When Zr5C2P3 (R-3m) is calculated with LDA, the electronic DOS in a window of about ±0.2 eV centered on the Fermi energy is 0.262 states/eV per atom.